ZnCN2 [I-42d], -1.5% uniaxial strain along [110]; PBEsol; softest optical mode frequency at q = 0 (negative if unstable): 55.51 cm^-1; mean high-frequency relative permittivity: 3.726; directionally averaged long-wavelength refractive index: 1.930
alpha-O [C2/m], at 1.5 GPa; MACE-MPA-0+D3(BJ) (machine-learned potential); softest optical mode frequency at q = 0 (negative if unstable): 103.1 cm^-1
AsTeBr [P6₃mc, hexagonal]; r2SCAN+D3(BJ); volume per atom: 28.7 Å^3/atom
CuCdAlS₃ [Cm, monoclinic]; DD-r2SCANH; calculated band gap Eg: 2.28 eV
TlSnGaF₆ [P3, trigonal]; HSE06; electron band mass: 0.68 m_0
CuHfAs₂ [R3̄m, rhombohedral]; HSE06; heat of formation: -0.36 eV atom⁻¹
AgBGeO₄ [I4̄, tetragonal]; HSE06; calculated smallest direct gap: 4.407 eV
In₂GaAlP₄ [Pm, monoclinic], [010] axis strained by -3%, remaining dimensions unchanged; PBEsol; softest optical mode frequency at q = 0 (negative if unstable): 46.61 cm^-1
Cd2SnSiP4 [I-4], -2.4% biaxial strain in the (110) plane; PBEsol; E(ε) − E(0): 11.13 meV/atom; mean in-plane stress (negative in compression): -3.253 GPa
La₂Ni₂GeP [P6̄m2, hexagonal]; PBEsol; resistivity ρ at 300 K: 55.6 uOhm cm
TiSn₂O₆ [P3̄1m, trigonal], using the ZrSn₂O₆ cell parameters; LDA+U (remark: without LO-TO splitting); highest-frequency Γ mode without LO–TO splitting: 629 cm^-1
Ag4TiTe4 [I-42m]; GAM; calculated band gap Eg: 0.89 eV
TiPt₂Ag [I4/mmm, tetragonal]; PBEsol; Debye temperature from elastic wave velocities: 333.6 K
eta-AuSn₄ [Ccce, orthorhombic], [100] axis strained by +1.6%, remaining dimensions unchanged; optB88-vdW; D(E) averaged from about 0.2 eV below to about 0.2 eV above EF: 0.463 states/eV per atom
Ta₂W₂CN₃ [Pm, monoclinic]; r2SCAN; cell parameter a: 5.710 Å; b-axis lattice constant: 2.918 Å; unit-cell edge length c: 5.807 Å; calculated density: 15.43 g/cc; mean nearest-neighbor separation: 2.184 Å; interaxial angle β in the conventional cell: 119.3 deg
RhNiMg₂ [P4/mmm, tetragonal]; HSE06; Debye temperature from elastic wave velocities: 437.2 K
trigonal BaSi₂, +2.4% [0001] uniaxial strain; WC; D(E) averaged from about 0.2 eV below to about 0.2 eV above EF: 0.341 states/eV per atom; mean Fermi velocity ⟨vF⟩: 5.782 10⁵ m/s; E(ε) − E(0): 2.526 meV/atom; uniaxial stress σ (positive in tension): 1.397 GPa
La₂ScInO [P4/mmm, tetragonal]; HSE06; volume per atom: 23.9 Å^3/atom
SrRu₂SiP [I4mm, tetragonal]; AM05; volume per atom: 17.3 Å^3/atom
BaPtS [P6₃/mmc, hexagonal]; PET-OMAD-S (machine-learned potential); compression modulus: 80 GPa
LaMo2Ga2C [P4/mmm]; PBEsol; D(E) averaged from about 0.2 eV below to about 0.2 eV above EF: 0.469 states/eV per atom; Voigt–Reuss–Hill shear modulus: 98.78 GPa; Young's modulus (Voigt–Reuss–Hill average): 245.1 GPa; C11: 360.9 GPa; C12: 81.07 GPa; C13: 85.97 GPa
Cd₂SnSiAs₄ [I4̄2m, tetragonal]; HSE06; volume per atom: 26.1 Å^3/atom
CrB₂ [R3̄m, rhombohedral]; HSE06; softest optical mode frequency at q = 0 (negative if unstable): 288.1 cm^-1
Li₂BeSnS₄ [I4̄, tetragonal]; HSE06; calculated band gap Eg: 3.70 eV
CrMo₃Ru₂ [R3̄m, rhombohedral]; WC (remark: doubtful); D(E) averaged from about 0.2 eV below to about 0.2 eV above EF: 0.712 states/eV per atom
SrGe₂Se₃ [P3̄m1, trigonal]; SCAN; volume per atom: 25.1 Å^3/atom
BaYCuSe₃ [Cmcm, orthorhombic], biaxially strained by -2% in the (001) plane; PET-MAD-S 1.6 (machine-learned potential); E(ε) − E(0): 7.235 meV/atom; mean in-plane stress (negative in compression): -2.312 GPa
LaNbO₄ [I4₁/amd, tetragonal]; HSE06+BSE (remark: doubtful); Eb^exc of the direct-exciton ground state: 0.915 eV; lowest bright exciton energy: 5.067 eV; refractive index at 589 nm including excitonic effects: 2.041; vs measured: LaNbO4 (C2/c): refractive index 2.2 (at 589 nm, greatest principal value)
HfV2S2Se4 [P3m1]; r2SCAN+rVV10; heat of formation: -1.14 eV atom⁻¹
SnGe₂Si₆C [Cm, monoclinic]; PBEsol; volume per atom: 19.6 Å^3/atom
MnNiPdO6 [P312]; LDA; magnetic moment per atom: 0.33 μB/atom
BaPd3Au2 [P6/mmm]; r2SCAN; calculated density: 11.47 g/cc; mean nearest-neighbor separation: 2.838 Å; cell parameter a: 5.671 Å; unit-cell edge length c: 4.420 Å; ⟨dNN⟩ (Ba site, 18-fold coordination): 3.488 Å